{"formula": "orthorhombic CaAuBi", "sg": "Cmc2_1", "case": "lead substitutional on gold, 1 out of 8", "xc": "GGA-PBEsol", "substitutional energy [eV]": 1.9}
{"formula": "monoclinic SbP5", "sg": "Cm", "case": "tellurium substitutional on phosphorus (site 2 of 5), 1 out of 30", "xc": "DFT-LDA", "remark": "doubtful: it includes the strain energy of another functional's geometry", "substitutional energy [eV]": 0.4}